First-principles data

a mean-field microkinetic model on RPBE//rev-vdW-DF2 (worse than guessing on published processes) run on thermal ALD of Mo on Mo(111) using MoOCl4 and H2O, doses: 10 Pa for 2 s then 100 Pa for 10 s, with 5 s purges (remark: this model missed its lab check; saturation is unsure, as dense layers rebuild the surface; no growth of Mo; that may be false, as this functional puts deposition too far uphill) finished: net Mo growth per cycle (100 °C) = 0.00 atoms/nm², net Mo growth per cycle (200 °C) = -0.030 atoms/nm², net Mo growth per cycle (300 °C) = -0.10 atoms/nm²